Calculated properties

Task: estimate the r²SCAN result for an O atom (bonded to 1 Ga and 2 Zn; 2.71 Å from the defect) at interstitial H (charge -1; as H on metal; nearest metals In at 1.8 Å, Ga at 2.7 Å, Zn at 2.8 Å, Ga at 3.1 Å and In at 3.3 Å) in low-density a-InGaZnO4 (ρ = 4.75 g/cm³) (remark: not checked against measurements; a learned potential made the glass; usually not the lowest form at this charge; without the cell's charged background, about 0.2 eV higher per unit of positive charge; with the core hole its sign may differ).
Answer: initial-state O 1s binding-energy shift (relative to its element's mean in the defect-free film) -0.37 eV and initial-state O 1s binding-energy shift (relative to the same atom without the defect) -0.11 eV